{"formula": "Rb2AgNbS4", "sg": "Fddd, orthorhombic", "xc": "r²SCAN+rVV10", "highest phonon frequency [cm-1]": 447, "highest longitudinal phonon frequency at gamma [cm-1]": 444, "mean phonon frequency [cm-1]": 168, "Debye temperature of the mean phonon frequency [K]": 323, "widest phonon gap [cm-1]": 148, "zero point energy [meV/atom]": 31.3}
{"formula": "MnScGaS4", "sg": "Pnma, orthorhombic", "xc": "r2SCAN", "highest phonon frequency [cm-1]": 416, "highest longitudinal phonon frequency at gamma [cm-1]": 416, "mean phonon frequency [cm-1]": 211, "Debye temperature of the mean phonon frequency [K]": 405, "widest phonon gap [cm-1]": 10, "zero point energy [meV/atom]": 39.2}
{"formula": "Ag2PdF4", "sg": "I4/mmm, tetragonal", "xc": "r2SCAN", "highest phonon frequency [cm-1]": 543, "highest longitudinal phonon frequency at gamma [cm-1]": 543, "mean phonon frequency [cm-1]": 199, "Debye temperature of the mean phonon frequency [K]": 381, "widest phonon gap [cm-1]": 133, "zero point energy [meV/atom]": 36.9}
{"formula": "Ba3Fe2WO9", "sg": "P63mc", "xc": "r²SCAN+U", "highest phonon frequency [cm-1]": 805, "mean phonon frequency [cm-1]": 303, "Debye temperature of the mean phonon frequency [K]": 581, "widest phonon gap [cm-1]": 67, "zero point energy [meV/atom]": 56.3, "isochoric specific heat at 298 K [J/(g K)]": 0.357}
{"formula": "WNi4", "sg": "I4/m, tetragonal", "xc": "r2SCAN", "highest phonon frequency [cm-1]": 286, "mean phonon frequency [cm-1]": 198, "Debye temperature of the mean phonon frequency [K]": 379, "widest phonon gap [cm-1]": 0, "zero point energy [meV/atom]": 36.8, "isochoric specific heat at 298 K [J/(g K)]": 0.275}
{"formula": "Ba3Cu2Sc2O5S2", "sg": "I4/mmm", "xc": "r2SCAN", "highest phonon frequency [cm-1]": 770, "highest longitudinal phonon frequency at gamma [cm-1]": 770, "mean phonon frequency [cm-1]": 234, "Debye temperature of the mean phonon frequency [K]": 450, "widest phonon gap [cm-1]": 41, "zero point energy [meV/atom]": 43.6}
{"formula": "La2NiTiO6", "sg": "R-3, rhombohedral", "xc": "r²SCAN+U", "remark": "has imaginary modes", "highest phonon frequency [cm-1]": 729}
{"formula": "olivine-type Ca2SiSe4", "xc": "r²SCAN+rVV10", "highest phonon frequency [cm-1]": 462, "highest longitudinal phonon frequency at gamma [cm-1]": 462, "mean phonon frequency [cm-1]": 179, "Debye temperature of the mean phonon frequency [K]": 344, "widest phonon gap [cm-1]": 131, "zero point energy [meV/atom]": 33.4}